Cs2SnCl4 (I4/mmm) | HSE06 | calculated band gap Eg 1.97 eV